With HSE06, we obtain for trigonal Ag2 Ce1 N2 (P-3m1, no. 164) (+2.4% (0001) biaxial strain, out-of-plane dimension fixed) (remark: doubtful) a calculated band-gap energy of 0.6 eV.